Simulation summary

Ti3Zn2Ga (P4/mmm); DFT (LDA) (remark: doubtful: it includes the strain energy of another functional's geometry); energy of formation: -0.34 eV per atom
K2Na2ThO4 (C2/m); MACE-MPA-0 (machine-learned potential); energy of formation: -2.26 eV per atom
InSn3 (P-6m2); DFT-PBEsol; energy of formation: -0.01 eV per atom
V2O5 (P21/c); DFT (LDA) (remark: doubtful: it includes the strain energy of another functional's geometry); energy of formation: -2.47 eV per atom [experimental value: V2O5 (Pmmn): formation enthalpy = -1600 kJ/mol (298 K)]
HfTiSi4 (Pmma); r²SCAN+SOC (remark: doubtful: it includes the strain energy of another functional's geometry); energy of formation: -0.55 eV per atom
MnZnCr3AlSe8 (R3m); DFT (LDA) (remark: doubtful: it includes the strain energy of another functional's geometry); energy of formation: -0.41 eV per atom
SrCa5Mg4 (P4/mmm); vdW-DF3-opt1 (remark: doubtful: it includes the strain energy of another functional's geometry); energy of formation: -0.07 eV per atom
Ca3Hg2As3P (Cm); PET-OMAD-S (machine-learned potential); energy of formation: -0.74 eV per atom
CoCuSn4 (P4/mmm); OFR2 (remark: doubtful: it includes the strain energy of another functional's geometry); energy of formation: -0.01 eV per atom
MgSc2MnO6 (R-3); DFT-r2SCAN; energy of formation: -3.08 eV per atom
RbKMn2Cl6 (Cmmm); DFT-PBEsol; energy of formation: -1.45 eV per atom
Ba4Sn2Bi5 (P2/m); AM05 (remark: doubtful: it includes the strain energy of another functional's geometry); energy of formation: -0.69 eV per atom
Y5TaNbO12 (C2); DFT-PBEsol; energy of formation: -3.45 eV per atom
Pd3PtAu2Zn2 (I4mm); DFT-HSE06 (remark: doubtful: it includes the strain energy of another functional's geometry); energy of formation: -0.47 eV per atom
SrBiCuS2Te (Cmcm); PET-MAD-S 1.6 (machine-learned potential); energy of formation: -0.94 eV per atom
Ti3VO8 (Immm); DFT-r2SCAN; energy of formation: -3.17 eV per atom
Mg2NiPdO6 (R3); RPA@r²SCAN; energy of formation: -1.56 eV per atom
UFe2Si2 (I4/mmm); DFT-PBEsol; energy of formation: -0.55 eV per atom
RuCuZn2 (R-3m); optPBE-vdW (remark: doubtful: it includes the strain energy of another functional's geometry); energy of formation: 0.03 eV per atom
NaZn2AlSeS3 (Cm); DFT-HSE06; energy of formation: -1.07 eV per atom
CdAlAsSe (R3m); DFT-PBEsol; energy of formation: -0.49 eV per atom
ScNbO4 (C2/m); DFT-PBEsol; energy of formation: -3.14 eV per atom
Rb3KIn4Sb4H4 (R3m); DFT-r2SCAN; energy of formation: -0.39 eV per atom
Nb6AlSi2C3 (Cmcm); DFT-r2SCAN; energy of formation: -0.62 eV per atom